First-principles data

In2CdGeAs4(110) slab [I-42m], outermost layer As, subsurface 2 In, from the bulk band edges
functional: r²SCAN+rVV10
valence band maximum below the vacuum level: 5.00 eV

SnPtNd(10-10) slab [P-62m], outermost layer Nd, subsurface Pt
functional: DFT (r2SCAN)
vacuum work function: 3.00 eV

C8H8CoN4O2S2(001) slab [P21/c], outermost layer HO, subsurface H, from the bulk band edges
functional: r²SCAN+rVV10
valence band maximum below the vacuum level: 5.63 eV

δ-InNi(110) slab, outermost layer InNi, subsurface InNi
functional: DFT (r2SCAN)
tensile surface stress τ averaged over in-plane directions: 3.5 N/m

B1 CdS, Li_Cd
functional: r²SCAN with HSE06 band edges
(1-/1+) level relative to the valence band maximum: 0.25 eV
(1-/1+) level's depth below the conduction band minimum: 0.98 eV

CuPt-type AgPt(10-11) slab, outermost layer Ag, subsurface Pt
functional: DFT (r2SCAN)
vacuum work function: 4.42 eV

Al5C3N [P63/mmc], C_Al, crystallographic site 4f, x/a = 1/3, y/b = 2/3, z/c = 0.05
functional: r²SCAN with HSE06 band edges
remark: further charges may be stable
(1-/1+) level relative to the valence band maximum: 1.86 eV
(1-/1+) level's depth below the conduction band minimum: 0.46 eV

ZnO, Fe_i diffusion, 3+ charge state, unpaired electrons: 5
functional: CCSD(T) embedded in RPA+
remark: In r2SCAN a form with the displaced host atom further from the guest, or the host further rearranged, lies up to 0.3 eV below the lowest compact form; this method missed its lab check
diffusion barrier in the (0 0 1) plane: 1.30 eV

zinc-blende InSb [F-43m], (100) surface, ending in half a plane of In over Sb
functional: r²SCAN+rVV10
E_surf: 0.67 J/m2

Al7GaO12 [R-3], Si_Al, Wyckoff site 6c, atomic coordinates 0, 0, 0.35
functional: DD-RSH-CAM
remark: further charges may be stable
(1-/1+) level relative to the valence band maximum: 8.24 eV
(1-/1+) level's depth below the conduction band minimum: 1.15 eV

AgCsF3(101) slab [I4/mcm], outermost layer half a plane of CsF, subsurface F
functional: DFT (r2SCAN)
vacuum work function: 5.88 eV

In4Te3(100) slab [Pnnm], outermost layer In, subsurface InTe3
functional: r²SCAN+rVV10
tensile surface stress τ averaged over in-plane directions: 0.8 N/m